First-principles data

| compound | space group | system | method | result |
|---|---|---|---|---|
| BiSbBr6 | #5 | - | r2SCAN+rVV10 | formation energy relative to the convex hull 12 meV per atom; E_coh per atom 2.51 eV per atom; density 4.88 g/cm^3; energy of formation including the spin-orbit interaction -0.675 eV per atom |
| Gd0.25Dy0.75VO3 | #62 | random solid solution | r2SCAN+U | E_form -3.3 eV per atom |